Computed values

Q: What does ωB97X-D3(BJ) give for gaseous CFBr3⁻ (doublet, anion of: tribromofluoromethane)?
A: The least positive Hirshfeld spin population of any bromine atom is 0.10 and the maximum Hirshfeld atomic spin population for Br is 0.35.